DFT results

When Sc$_{3}$Al$_{2}$GaN$_{6}$ (space group Pmm2, no. 25) is calculated with r²SCAN, the harmonic mean of the directional hole effective masses is 0.453 m0. When Cs$_{5}$RbBr$_{6}$ (space group P2/m, no. 10) (-2.4% axial strain in the [100] direction) is calculated with PW91 (remark: doubtful), the harmonic mean of the directional hole effective masses is 1.335 m0. We ran vdW-DF-cx on HgBe$_{4}$Te$_{5}$ (space group I$\bar{4}$, no. 82) and found that its harmonic mean of the directional hole effective masses is 0.285 m0. We ran non-SCC DFTB (tight binding) on w-boron nitride (space group P6$_{3}$mc, no. 186) (+1.5% (0001) biaxial strain) and found that its harmonic mean of the directional hole effective masses is 0.804 m0, its strain energy per atom is 6.306 meV atom⁻¹ and its average in-plane stress (tensile positive) is 10.15 GPa. We ran SCAN on defect chalcopyrite HgGa2S4 (space group I-4) (-1% uniaxial strain along [001]) and found that its harmonic mean of the directional hole effective masses is 0.414 m0. We ran LDA on CsNa$_{2}$CuSe$_{2}$ (space group P4mm, no. 99) and found that its harmonic mean of the directional hole effective masses is 0.971 m0. We ran LDA on Pb$_{2}$SSe (space group P4/nmm, no. 129) (remark: doubtful: the gap is so narrow that the bands may be inverted) and found that its harmonic mean of the directional hole effective masses is 0.100 m0. We ran PBE+D3(BJ) on wurtzite CdSe (space group P63mc) (+1.2% biaxial strain in the (0001) plane) and found that its harmonic mean of the directional hole effective masses is 0.198 m0, its strain energy per atom is 1.871 meV atom⁻¹ and its average in-plane stress (tensile positive) is 0.941 GPa. In the lab, unstrained CdSe (P63mc) shows a hole mass of 0.6 m_e (density-of-states). We ran GGA-PBE on InGaN$_{2}$ (space group Cm, no. 8) (+1.6% axial strain in the [100] direction) (remark: doubtful: the gap is so narrow that the bands may be inverted) and found that its harmonic mean of the directional hole effective masses is 0.126 m0. When orthorhombic perovskite cesium calcium iodide is calculated with revPBE, the harmonic mean of the directional hole effective masses is 0.922 m0. When SnGe3Se2Te2 (space group Pm) is calculated with GGA-PBEsol, the harmonic mean of the directional hole effective masses is 0.302 m0. When a freestanding sheet of lead(II) selenide (-1% in-plane uniaxial strain perpendicular to the shortest lattice vector) is calculated with r²SCAN, the harmonic mean of the directional hole effective masses is 0.143 m0, the strain energy per atom is 0.566 meV atom⁻¹ and the 2D uniaxial stress σ (positive in tension) is -0.347 N/m. When Ga$_{5}$AlP$_{6}$ (space group Cm, no. 8) (+2% (001) biaxial strain) is calculated with GLLB-SC, the harmonic mean of the directional hole effective masses is 0.267 m0. When a freestanding sheet of WMoS$_{2}$Te$_{2}$ (under an in-plane biaxial strain of +2%) is calculated with GGA-PBEsol (remark: doubtful), the harmonic mean of the directional hole effective masses is 0.503 m0. We ran LDA on cubic cesium lead trichloride (space group Pm$\bar{3}$m, no. 221) and found that its harmonic mean of the directional hole effective masses is 0.138 m0, its Hill-averaged shear modulus G$_{H}$ is 10.84 GPa, its Young's modulus (Voigt–Reuss–Hill average) is 28.99 GPa, its elastic constant C$_{11}$ is 71.35 GPa and its elastic constant C$_{12}$ is 8.93 GPa. Measurements on it find a shear modulus of 5.67 GPa (cubic perovskite, 323 K, Hill average of single-crystal constants, pulse ultrasonic elastic constants). We ran GGA-PBEsol on Ca$_{2}$HfPbO$_{6}$ (space group P4/mmm, no. 123) (remark: doubtful) and found that its harmonic mean of the directional hole effective masses is 0.604 m0. We ran GGA-PBEsol on chalcopyrite magnesium silicon nitride (-0.5% axial strain in the [001] direction) and found that its harmonic mean of the directional hole effective masses is 1.413 m0, its strain energy per atom is 0.064 meV atom⁻¹ and its σ$_{uniaxial}$ (tensile > 0) is -0.378 GPa. When La$_{2}$ScAlO$_{6}$ (space group P4/mmm, no. 123) is calculated with PW91 (remark: doubtful), the harmonic mean of the directional hole effective masses is 1.197 m0. When Sc$_{3}$BiO$_{6}$ (space group R32, no. 155) (R3-ordered, unlike-pair fraction 38%) is calculated with GGA-PBE, the harmonic mean of the directional hole effective masses is 5.740 m0. When Al3AsSb2 (space group Cm) is calculated with GGA-PBEsol, the harmonic mean of the directional hole effective masses is 0.189 m0 and the E − E(Imm2 ordering) is 8.040 meV atom⁻¹. When niobium(V) oxide (space group P2/m, no. 10) (-3% [010] uniaxial strain, lateral dimensions fixed) is calculated with GGA-PBEsol, the harmonic mean of the directional hole effective masses is 1.741 m0, the strain energy per atom is 19.61 meV atom⁻¹ and the σ$_{uniaxial}$ (tensile > 0) is -14.38 GPa. We ran LDA on magnesium orthogermanate (space group Fd$\bar{3}$m, no. 227) (+2% (110) biaxial strain) (remark: doubtful) and found that its harmonic mean of the directional hole effective masses is 0.898 m0. We ran LDA on TiBrCl (space group Imma, no. 74) (remark: doubtful) and found that its harmonic mean of the directional hole effective masses is 2.706 m0. We ran GGA-PBE on Si2GeO6 (space group C222) (at 20 GPa) and found that its harmonic mean of the directional hole effective masses is 1.506 m0. When zirconium orthosilicate (space group C2, no. 5) is calculated with r²SCAN (remark: doubtful), the harmonic mean of the directional hole effective masses is 2.376 m0. When Y$_{3}$Si$_{6}$N$_{11}$ (space group P4bm, no. 100) (-2% axial strain in the [001] direction) is calculated with GGA-PBE, the harmonic mean of the directional hole effective masses is 1.667 m0, the strain energy per atom is 4.505 meV atom⁻¹ and the σ$_{uniaxial}$ (tensile > 0) is -5.795 GPa. When In$_{2}$GaAlO$_{6}$ (space group Cm, no. 8) (+0.5% (100) biaxial strain) is calculated with GGA-PBE (remark: doubtful), the harmonic mean of the directional hole effective masses is 3.711 m0. We ran GGA-PBEsol on AlBiO$_{4}$ (space group P3$_{2}$21, no. 154) (remark: doubtful) and found that its harmonic mean of the directional hole effective masses is 7.405 m0. When Pb$_{2}$SnTiS$_{6}$ (space group Amm2, no. 38) is calculated with GGA-PBEsol, the harmonic mean of the directional hole effective masses is 1.457 m0. When HfSi$_{2}$O$_{6}$ (space group C222, no. 21) is calculated with GGA-PBE (remark: doubtful), the harmonic mean of the directional hole effective masses is 2.041 m0. We ran GGA-PBEsol on Rb2AgInCl6 double perovskite (biaxially strained by -1% in the (001) plane) (remark: doubtful) and found that its harmonic mean of the directional hole effective masses is 0.580 m0. We ran GLLB-SC on Zn5HgSTe5 (space group Cm) and found that its harmonic mean of the directional hole effective masses is 0.240 m0.